We ran GGA-PBEsol on L11 NiCu [R-3m, rhombohedral] and found that its 300 K lattice-scattering resistivity in the basal plane is 3.119 μΩ-cm, its phonon-limited resistivity along the c axis at 300 K is 3.441 μΩ-cm, its λep is 0.102 and its conduction-electron mean free path at 300 K is 26.26 nm.
We ran LAK on Pb2SnSSe2 [I4mm] and found that its calculated direct band gap is 0.437 eV.
When Li3In2 [R-3m] (+1.5% shear strain between [1-100] and [0001]) is calculated with PET-OMAD-S (machine-learned potential), the strain energy Es is 0.250 meV per atom and the τ is 0.295 GPa.
We ran GGA-PBEsol on cubic KCaF3 (remark: without LO-TO splitting) and found that its top zone-centre optical mode is 429 cm⁻¹.